Computed values

Q: What does DFT (r2SCAN) give for vacant O site near the boundary between non-crystalline ZrO2 and non-crystalline SiO2 (0.3 Å into the amorphous ZrO2 from interface 1, at a site bonded to 1 Si + 1 Zr) (remark: one site in one model; a lower structure may be missing; the same calculation in HSE06 missed its lab check)?
A: The effective correlation energy U_eff at charge state +1 is -1.49 eV.